amorphous SiO2 surface with 4.1 OH groups per nm², band of the Si-O stretch of OH bonded to Si (the higher in wavenumber of 2 such; one mode per cell) at the reacting site before the step O-H* + O-HfI3* → (O)2HfI2* + HI (earlier: HfI4 binds at O-H and loses I as HI), 1.5 nm² cell | r2SCAN+rVV10 (remark: one small patch, and a learned potential made the glass) | mean length of the stretching bonds: 1.591 Å | Cartesian force constant between the bond's two atoms (along the bond): 32.4 eV/Å² | share of the named motion in the band: 70 %